Crystal & Symmetry & Case & Functional & Calculated VBM–CBM gap [eV] \\
\hline
(010) SrCa3Zn surface & Cm, No. 8 & 8.2 Å film & HSE06 & 0.00 \\